When adsorbed HfCp(NMe2)3 (with a ligand detached from its metal) on bare AlN(10-10) (coverage 0.59 per nm²) is calculated with r2SCAN on r2SCAN+rVV10 geometries (remark: partly dissociated, with a bond stretched by over 18%; at best metastable, as a reacted form is lower), the change in the vacuum energy level from the adsorbate-free to the adsorbate-covered surface is -0.86 eV. We ran r2SCAN on r2SCAN+rVV10 geometries on intact adsorbed iPrOH on monoclinic HfO2(001) after fluorination, with 7.6 F atoms/nm² in bridge sites (coverage 0.95 per nm²) (remark: one of several forms of this termination; the surface is metastable, as it has a lower form) and found that its change in the vacuum energy level from the adsorbate-free to the adsorbate-covered surface is -0.82 eV. We ran r2SCAN on r2SCAN+rVV10 geometries on intact adsorbed AlI3 on hydroxyl-terminated α-Al2O3(0001) at a bridging OH coverage of 15.3 nm⁻² (coverage 0.73 per nm²) and found that its change in the vacuum energy level from the adsorbate-free to the adsorbate-covered surface is 2.14 eV. We ran r2SCAN on r2SCAN+rVV10 geometries on reacted SiF2 (turned into F2HOSi (with OH from the slab, on Si)) on Si(100)-(2×1), with one OH and one H on each dimer, and every OH on the same side of the row (coverage 0.85 per nm²) (remark: the surface is metastable, as it has a lower form; other products may be lower) and found that its change in the vacuum energy level from the adsorbate-free to the adsorbate-covered surface is 0.54 eV. We ran r2SCAN on r2SCAN+rVV10 geometries on intact adsorbed HNMe2 on bare GaAs (110) substrate (coverage 0.74 per nm²) and found that its change in the vacuum energy level from the adsorbate-free to the adsorbate-covered surface is -0.70 eV. When intact adsorbed MeSH on bare Ge(100) in the p(2×2) buckled-dimer reconstruction (coverage 0.78 per nm²) is calculated with r2SCAN on r2SCAN+rVV10 geometries, the change in the vacuum energy level from the adsorbate-free to the adsorbate-covered surface is -0.53 eV.